Computed values

r²SCAN+rVV10 run on Ti3Te4 (R-3m) finished: D_calc = 5.896 g/cm³, mean nearest-neighbour distance = 2.798 Å, a-axis lattice constant = 3.933 Å, c-axis lattice parameter = 41.26 Å, mean distance d_avg of the 6 nearest atoms from the Ti site = 2.848 Å
r²SCAN run on Sn3Ag6Au2Cu (C2/m) finished: polycrystalline transverse sound velocity = 1.363 km s⁻¹, Debye temperature from elastic constants = 174.2 K